Calculated properties

According to HSE06, the Cd<sub>Ga</sub>–V<sub>N</sub> pair in wurtzite gallium nitride (charge +1, spin 1/2, about Cs symmetry, nucleus: Ga with 4 N at 1.93 to 1.98 Å, 5.45 Å from the atom with the most spin, mean of 2 alike) (remark: this charge is never the stable one; rough, as it's sensitive to the k-mesh; the isotropic part lacks core polarization) has a ⁶⁹Ga principal hyperfine coupling constant (smallest in magnitude) of 15.7 MHz, a gallium-69 hyperfine parameter along the principal axis of second-strongest coupling of 16.0 MHz and a principal value of A(⁶⁹Ga) with the greatest magnitude of 21.0 MHz.